DFT results

DFT-r2SCAN predicts that RbKPdC2 (P3m1) has a volume per atom of 25.3 A^3/atom.